Simulation summary

Task: estimate the r2SCAN + transition-state theory with a kT/h prefactor result for an O vacancy near the interface of orthorhombic Hf0.5Zr0.5O2(100) on amorphous SiO2 (5.0 Å into the amorphous SiO2 from interface 1, total charge +1, reaction: Si-H-Si → Si-Si + H on a nearby anion) (remark: one path at one site in one model; the end differs between HSE06 and r2SCAN; not checked against measurements).
Answer: zero-point-corrected log10 of the reverse reaction rate in s⁻¹ at 125 °C 10.8 and zero-point-corrected log10 of the reverse reaction rate in s⁻¹ at 400 °C 11.9

Q: What does ωB97M-V//ωB97X-D3(BJ) give for the gas-phase dissociative electron attachment e⁻ + IrF2Cl2 → IrFCl2⁻ + F (remark: not checked against measurements)?
A: The thermodynamic energy threshold E_thr at 0 K is -0.15 eV.

Task: estimate the r2SCAN result for monoclinic (P21/c) ZrO2 with La on 6.25% of the cation sites and F on 3.12% of the anion sites (stress-free, one quasi-random Zr30La2O62F2 cell).
Answer: εr^S (static, mean) 20.7, lowest principal static dielectric constant at constant strain 17.4, intermediate principal static dielectric constant at constant strain 21.3 and highest principal static relative permittivity at constant strain 23.3

Q: What does r2SCAN+rVV10 give for RP-phase Ca3Ti2O7 (stress-free, space group Cmc21) (remark: not checked against measurements)?
A: The CN_eff(Ti) is 6, the largest deviation of Ti from its ideal lattice site is 0.09 Å and the largest deviation of O from its ideal lattice site is 0.45 Å.

Q: What does DD-r2SCAN give for Si_C–N_C in carbon (space group #227) (most stable configuration of each charge state)?
A: The lowest principal value of the elastic dipole tensor for q = +1, EF = E_VBM (positive = expansive) is 22.2 eV, the P2 (principal elastic dipole components ordered P1 ≤ P2 ≤ P3, positive = expansive), q = +1, EF = E_VBM is 25.5 eV and the largest principal value of the elastic dipole tensor in charge state +1 with the Fermi level at the VBM (positive for lattice expansion) is 25.5 eV.

Task: estimate the r2SCAN+rVV10//rev-vdW-DF2 result for an adlayer of hfac on Cu(111) (1.41 nm² cell, hfac: hexafluoroacetylacetonate) (remark: not checked against measurements; a forced packing, past saturation).
Answer: ΔEf per adsorbate at θ = 4.3 nm⁻² (ref. H2O(g), CH4(g), HF(g), H2(g)) 10.48 eV

Task: estimate the HSE06 on r2SCAN geometries result for Si diffusion by exchange with a vacancy in titanium diboride (space group #191) (Ti-site substitutional–vacancy pair, vacancy also on the Ti site) (remark: not checked against measurements; an upper bound; a hybrid on so coarse a k-mesh is unreliable in a metal; activation energies built on it missed their lab check).
Answer: in-plane migration barrier, (001) plane 5.02 eV

Q: What does r2SCAN+rVV10 give for the reaction [C6H5N]H* + Ru(EtCp)2 → [C6H5N]Ru(EtCp)* + EtCpH (Ru(EtCp)2 = bis(ethylcyclopentadienyl)ruthenium) at a full inhibitor layer of aniline (bound by aniline + OH* → C6H6N* + H2O; 2.7 per nm²), less one molecule per cell, on amorphous TiO2 with 4.1 OH/nm² (1.46 nm² periodic slab model) (remark: not checked against measurements; an unconfirmed saddle; one patch of a glass that a learned potential made)?
A: The apparent barrier (transition state vs. separated reactants) is 1.33 eV and the ETS − EIS, with the adsorbed state as initial state (IS) is 2.46 eV.

Task: estimate the r2SCAN+rVV10 result for polar orthorhombic (Pca21) HfO2 with Si on 3.12% of the cation sites (stress-free, one quasi-random Hf31SiO64 cell, single domain, axis 1 the long one and 3 along the polarization as counted from fluorite) (remark: not checked against measurements).
Answer: elastic stiffness coefficient c11 (Voigt notation) 354 GPa, elastic stiffness coefficient c22 (Voigt notation) 389 GPa, elastic stiffness coefficient c33 (Voigt notation) 401 GPa, elastic stiffness coefficient c23 (Voigt notation) 130 GPa, elastic stiffness coefficient c13 (Voigt notation) 104 GPa and elastic stiffness coefficient c12 (Voigt notation) 127 GPa

Task: estimate the transition-state theory on HSE06-D3(BJ)//r2SCAN+rVV10 result for the reaction O-H* + MoCl5 → O-MoCl4* + HCl at a full inhibitor layer of aniline (bound by aniline + OH* → C6H6N* + H2O; 2.7 per nm²) on amorphous MoO3 surface bearing 4.1 OH groups per square nanometer, a model of the native oxide on Mo metal (1.46 nm² periodic slab, gas held at 10 Pa) (remark: not checked against measurements; a higher saddle may lie on the way; a structure isn't fully relaxed; from a constrained structure, not a true saddle; one patch of a glass that a learned potential made; with estimated vibrations).
Answer: lg(r_net / s⁻¹) per site, competing pathways excluded, T = 250 °C 3.5, lg(r_net / s⁻¹) per site, competing pathways excluded, T = 400 °C 2.7 and lg(r_net / s⁻¹) per site, competing pathways excluded, T = 550 °C 2.2

Q: What does scalar-relativistic ωB97M-V give for an isolated system of one neutral barium atom and one neutral gold atom (lowest-energy state found, with respect to the isolated atoms) (remark: not checked against measurements)?
A: The interatomic potential energy U(r) at r = 0.4 Å is 9198.9 eV, the interatomic potential energy U(r) at r = 0.45 Å is 6442.4 eV, the interatomic potential energy U(r) at r = 0.5 Å is 4666.5 eV, the interatomic potential energy U(r) at r = 0.6 Å is 2597.0 eV, the interatomic potential energy U(r) at r = 0.7 Å is 1499.4 eV and the interatomic potential energy U(r) at r = 0.8 Å is 908.4 eV.

Q: What does B2GP-PLYP-D3(BJ)//ωB97X-D3(BJ) give for the gas-phase dissociative electron attachment e⁻ + PdCp(OH) → PdCp⁻ (rearranged) + OH (remark: not checked against measurements; a ground state's spin is unsure)?
A: The thermodynamic energy threshold E_thr at 0 K is 1.18 eV.

Q: What does r2SCAN-D4/SMD//B3LYP-D4 with no outer waters give for the aqueous conversion of [MoO2(C2O4)(H2O)2] (distorted octahedral, singlet, ligand bound by 2 carboxyl O) to [MoO2(C2HO4)(OH)(H2O)] (octahedral, singlet, ligand bound by 2 carboxyl O, protonated at carboxyl O) (balanced by liquid water; ligand, in any protonation state: oxalate) (remark: not checked against measurements)?
A: The standard Gibbs free energy change at 25 °C is -9.4 kJ/mol.

Q: What does r2SCAN+rVV10//rev-vdW-DF2 give for the reaction AlH2(EtCp)* → AlH2* + (EtCp)* on Al-terminated RuAl(100) (remark: this method puts whole depositions too far uphill)?
A: The reaction energy with each species adsorbed separately is 0.50 eV.

Q: What does r2SCAN give for Cl substituting for Co at the coincidence interface of B20 CoSi(001) with Ta-terminated WC-type TaN(0001) (substituting for Co 0.6 Å from the interface plane, one solute atom per 1.54 nm², matched at 8:21 surface cells, rotated by 0°, TaN strained by -0.5% and -1.5%) (remark: not checked against measurements; an idealized interface, with no sites tried inside the TaN; the host has moments that may be an artifact; the interface was relaxed in a higher electronic state; the solute relaxes over 1 Å off that site)?
A: The solute binding energy relative to a substitutional site in bulk CoSi, negative if bound is -2.95 eV.

Task: estimate the PBEsol result for O at the coincidence interface between Cu(111) and bcc Ta(110) (one solute atom per 0.78 nm², with Ta strained 3.1% and -2.7% to fit a 14:10 surface-cell match at 10.2° rotation) (remark: not checked against measurements; an idealized interface, with no sites tried inside the Ta).
Answer: E_seg,min (from a bulk Cu interstitial site, negative if bound) -4.31 eV

Task: estimate the PBEsol on r2SCAN geometries result for interstitial C (in the electrode's outer plane; nearest its centre are C at 0.0 Å, N at 1.3 Å and Ti at 2.0 Å) in a stack of amorphous HfO2 between TiN(001) electrodes with 5.2 more O per nm² (remark: atoms' shifts narrowly missed their lab check; one small model of the interface; the stack has a lower, rebuilt form; includes a wider rearrangement of the stack; atoms move off their sites).
Answer: initial-state N 1s BE shift due to the defect for the atom with the 3rd highest of 3 distinct values 3.0 Å from its center -0.36 eV, initial-state N 1s BE shift due to the defect for the atom with the 2nd highest of 3 distinct values 3.0 Å from its center -0.15 eV, defect-induced ΔEB(N 1s) (initial state, one atom 3.0 Å from the defect center, highest of 3 distinct values there) 0.01 eV, initial-state N 1s BE shift due to the defect for the atom with the 3rd highest of 3 distinct values 3.1 Å from its center -0.35 eV, initial-state N 1s binding-energy shift caused by the defect (mean over 3 atoms 3.1 Å from the defect's centre, the 2nd highest in value of 3 sorts there) -0.05 eV and defect-induced ΔEB(N 1s) (initial state, one atom 3.1 Å from the defect center, highest of 3 distinct values there) 0.01 eV

Q: What does optB88-vdW//rev-vdW-DF2 give for MoO(HCl)(NH)Cl3* → MoO(NH)Cl3* + HCl* on the Mo/N-terminated β-Mo2N(001) surface (remark: the same calculation in rev-vdW-DF2 missed its lab check; no saddle, as the path falls straight to the products; the top lies below the separated reactants or products)?
A: The Ea along the proposed path (from the adsorbed reactant) is -0.02 eV.

Q: What does rev-vdW-DF2 give for the band of the bend of OH bonded to Si (the highest in wavenumber of 4 such; one mode per cell) on amorphous SiO2 with 4.1 OH/nm² (slab model with a cell area of 1.5 nm²) (remark: not checked against measurements; one small patch, and a learned potential made the glass)?
A: The surface-normal component of the infrared intensity per cell is 24 km/mol.

Task: estimate the r2SCAN result for an In atom (neighbours O at 2.06, 2.15, 2.17, 2.19 and 2.29 Å; nearest metal Zn at 3.02 Å; 5.62 Å from the defect) at an O vacancy (charge +1; the missing O was bonded to 1 In and 3 Zn; nearest metals Zn at 1.7 Å, Zn at 2.3 Å, Zn at 2.4 Å, In at 2.6 Å and Zn at 3.3 Å) in amorphous oxide of In and Zn in the atomic ratio 1:5 (remark: not checked against measurements; a learned potential made the glass; this method's Ga and In couplings were 30 to 70% too small in two measured radicals; the isotropic part lacks core polarization; this form is never the stable one in HSE06).
Answer: A_iso(¹¹⁵In) 98.0 MHz, smallest-magnitude eigenvalue of the In-115 hyperfine matrix 95.0 MHz, ¹¹⁵In A-tensor principal value (middle by absolute value) 95.0 MHz and largest-magnitude principal value of the ¹¹⁵In hyperfine tensor 103 MHz

Q: What does PBE0-D3(BJ)/SMD//B3LYP-D4 with no outer waters and a literature proton hydration energy give for the aqueous equilibrium [TaO(OH)3(H2O)2] + HSO3⁻ + H⁺ ⇌ [Ta(SO3)(OH)3(H2O)] + 2 H2O (ligand, in any protonation state: sulfite) (remark: not checked against measurements, and ωB97M-V/SMD's mean absolute error on binding constants is 8.1 log units)?
A: The log10(Keq) at T = 25 °C is 10.6.

Task: estimate the r2SCAN result for Mg on Zr's site in monoclinic ZrO2 (space group P21/c) (charge 0) (remark: such values missed their lab check).
Answer: O 1s XPS binding energy shift from the pristine host (initial-state approximation, one atom 2.4 Å away from the defect center) -0.18 eV, O 1s XPS binding energy shift from the pristine host (initial-state approximation, one atom 3.5 Å away from the defect center) -0.07 eV, O 1s XPS binding energy shift from the pristine host (initial-state approximation, one atom 3.6 Å away from the defect center) 0.05 eV and O 1s XPS binding energy shift from the pristine host (initial-state approximation, one atom 4.6 Å away from the defect center) 0.19 eV

Task: estimate the harmonic transition-state theory on rev-vdW-DF2 result for the reaction SiH2Cl2* → SiH2Cl* + Cl* on Si/Ti-terminated Ti5Si3(0001) (remark: this method missed its lab check on barriers; the program warned about an electronic state; the barrier may be too low, as DFT didn't follow the whole path; it probably has a faster way to split).
Answer: log10 k_fwd (s⁻¹) at 200 °C 12.3, log10 k_fwd (s⁻¹) at 300 °C 12.4, log10 k_fwd (s⁻¹) at 400 °C 12.5, log10 of the site-normalized backward rate constant in s⁻¹ at unit coverages, 300 °C -2.4 and log10 of the reaction probability per incident gas molecule at 300 °C 0.0

Q: What does HSE06-D3(BJ)//r2SCAN+rVV10 give for the reaction SiH2(g) + H* → SiH3* (insertion in a surface bond) at a surface Si atom at a step's edge on Si(001)-(2×1):H with non-rebonded SB steps (4.73 nm² simulation cell) (remark: not checked against measurements; a structure isn't fully relaxed)?
A: The binding energy before reaction (negative if bound) is -1.26 eV and the energy change on going from the separated reactants to the product is -2.91 eV.

Task: estimate the harmonic transition-state theory on optB88-vdW//rev-vdW-DF2 result for the surface reaction Si2H6* + F* → SiH3SiH2* + HF* on the Si-terminated (111) surface of C54 TiSi2 (remark: the same calculation in rev-vdW-DF2 missed its lab check on barriers).
Answer: log10 of the forward rate coefficient in s⁻¹ per surface site at 200 °C, for unit coverages of the reactants -5.0, log10 of the forward rate coefficient in s⁻¹ per surface site at 300 °C, for unit coverages of the reactants -1.9, log10 of the forward rate coefficient in s⁻¹ per surface site at 400 °C, for unit coverages of the reactants 0.3 and log10 of the site-normalized backward rate constant in s⁻¹ at unit coverages, 300 °C 5.3

Task: estimate the PBEsol on r2SCAN geometries result for interstitial Ag in amorphous Na2Si2O5 (q = +1 e, averaged over the simulation cells) (remark: not checked against measurements; a learned potential made the glass).
Answer: migration barrier over 10 Å from the lowest-energy site 1.12 eV

Task: estimate the RPBE//rev-vdW-DF2 result for O2 on (110)-oriented tetragonal MoSi2 with a mixed Mo/Si terminating layer (remark: the same calculation in rev-vdW-DF2 missed its lab check; some starts fell apart, so it may be short-lived).
Answer: adsorption energy, with more negative values meaning stronger binding -2.09 eV and ΔE_form (ref. H2O(g) and H2(g)) 2.63 eV

Task: estimate the PBEsol on rescaled r2SCAN geometries result for a free-standing 1.04 nm diameter [100] nanowire of CoSi2 (space group Fm-3m) (36 atoms per repeat, as Co12Si24) (remark: not checked against measurements).
Answer: energy per atom relative to the bulk crystal at 0 K 0.671 eV per atom and excess energy per unit nominal surface area at 0 K 2.23 J/m2

Q: What does r2SCAN+rVV10 give for single Co atom on suspended monolayer h-BN with a six-atom nanopore (one ring missing) (remark: this method missed its lab check)?
A: The Eb at the lowest-energy site, relative to the free atom (positive = bound) is 4.87 eV, the lowest-energy-site energy with respect to bulk cobalt is 0.02 eV and the ΔE_min (ref. adatom on pristine sheet) is -4.12 eV.

Q: What does r2SCAN give for P on O's site in InGaZnO4 (space group P2/m) (with its cations ordered, on the O site with 3 In + 1 Zn neighbours at a mean 2.12 Å, net spin 1 μB at charge +4 and 0 μB at charge +3) (remark: it has rearranged away from the named sites; one charge is never the lowest (negative U); an unsure charge correction; one vibration describes it poorly; such barriers missed their lab check, and real ones can be far lower)?
A: The classical thermal barrier for hole capture from the 1D configuration-coordinate model, starting charge state +3 is 0.02 eV.

Q: What does HISS give for molecular H2 trapped interstitially in an amorphous In/Ga/Zn oxide, In:Ga:Zn = 1:1:2 (void-adjacent site average, EF = E_CBM, vs. H2(g)) (remark: a learned potential made the glass; not checked against measurements)?
A: The ΔEf of undissociated H2 in the 0 charge state is 0.15 eV.

Q: What does a collision-limit estimate on ωB97M-V//PBE0-D3(BJ) give for the gas-phase reaction [Mo(OH)5]2 → 2 Mo(OH)5 (remark: not checked against measurements; a ground state's spin is unsure; at the collision or kT/h limit)?
A: The log₁₀ of the upper-bound high-pressure-limit rate coefficient in s⁻¹ at 300 °C is 13.1.